Simulation summary

At the GGA-PBEsol level, Sn solute at the bcc Mo Σ7 (321)[-111] STGB (boundary loaded with 1.08 solute atoms per nm²) (remark: the same calculation in r2SCAN missed its lab check) shows an E$_{seg}$ at the most stable site (reference: most stable site in bulk Mo, negative = bound) of -0.91 eV.

According to RPBE, N diffusion along the coincidence interface of Mo(110) with TiN(001) (12:10 lattice match, 26.2° rotation, strains of -1.9% and -4.1% in TiN) (remark: the same calculation in r2SCAN missed its lab check; an idealized interface) has an E$_{segr}$ vs the solute in its ground-state site in bulk Mo (<0 = bound) of -2.12 eV.